Calculations on Au2CdSiTe4 in I-42m with LDA+U yield a mean atomic volume of 30 Å³ per atom.
With DFT-PBEsol, we obtain for Al2B3N5 in I-4m2 (at 2 GPa) (remark: without LO-TO splitting) a top zone-centre optical mode of 1125 cm-1.
With DFT-PBEsol, we obtain for CeFeGe3 in I4mm (at 7.5 GPa) a mean atomic volume of 17 Å³ per atom.
Calculations on Sr2CrNbO6 in C2/m with BEEF-vdW (remark: not the ground state) yield a net magnetization of 0.3 μB/atom.
Calculations on OsGaAl in I4mm with DFT-PBEsol (remark: without LO-TO splitting) yield a top zone-centre optical mode of 380 cm-1.
With DFT-HSE06, we obtain for SnPb4Se4Te in R3m (remark: doubtful) a reciprocal of the direction-averaged inverse hole effective mass of 0.108 mₑ.
With DFT-r2SCAN, we obtain for BaTa2O6 in Pbam (remark: doubtful: two programs disagree under PBEsol; without LO-TO splitting) a top zone-centre optical mode of 839 cm-1.
Calculations on BaSrAuBi in F-43m with PBEsol+D3(BJ) yield a calculated smallest direct gap of 0.676 eV.
Calculations on AuSn2Sb in C2/m with DFT-HSE06 yield a DOS near EF (about ±0.4 eV) of 0.379 states/eV per atom.
Calculations on AuIn in P4/nmm with PET-MAD-S 1.6 (machine-learned potential) yield a mean atomic volume of 22 Å³ per atom.
Calculations on AuIn3As2Te2 in P-4m2 (+6.75% shear strain between [110] and [001]) with PET-OMat-S (machine-learned potential) yield a wavenumber of the lowest-lying optical phonon at the Brillouin zone centre (negative if imaginary) of 19.02 cm-1.
Calculations on RhPdAs in F-43m with PET-OMat-S (machine-learned potential) yield a mean atomic volume of 16 Å³ per atom.